Computed values

Q: What does r²SCAN+rVV10 with HSE06 band edges give for Pm-3m YPd3(100) on P4/nmm CaHI(001) (remark: this method failed a lab check: a barrier's change between two metals on one substrate)?
A: The φBn is 1.25 eV and the φBp is 2.66 eV.

Task: estimate the r²SCAN+rVV10 with HSE06 band edges result for the B2 TbMg(100)/kesterite Cu2ZnSnS4(100) interface (remark: this method failed a lab check: a barrier's change between two metals on one substrate; 4f levels left out).
Answer: φBn 0.312 eV and φBp 1.02 eV